Computed values

## VW (Fd-3m, no. 227), (001)-oriented surface, 12.2 Å slab
GGA-PBEsol results
magnetic moment: 0.27 μB per atom

## Mg2Ni4C (I41/amd, no. 141)
BEEF-vdW results
remark: doubtful: it includes the strain energy of another functional's geometry
formation energy: -0.15 eV per atom

## TaNb2VN4 (P-6m2), Ti substituting for V, 1 in 4
HSE results
density of states within about 0.4 eV of the Fermi energy: 0.210 states/eV per atom

## Cs5H4Br (C2/m, no. 12)
r2SCAN+D3(BJ) results
remark: doubtful
directionally averaged hole effective mass (harmonic mean): 1.763 m_0

## LaNiSiN (P4/nmm, no. 129)
r²SCAN results
unit-cell edge length a: 3.829 Å
c-axis lattice parameter: 8.320 Å

## Cd4S3Te (R3m, no. 160), (11-20)-oriented surface, 10.6 Å slab
Stillinger-Weber (force field) results
γ_surf: 0.75 J m⁻²

## IrAsTe (P213, no. 198), (001)-oriented surface, 15.4 Å slab
mBEEF results
calculated direct gap E_g,dir: 0.559 eV

## Ti4Fe (I4/m), (100) surface, 7.1 Å film
HISS results
workfunction: 3.53 eV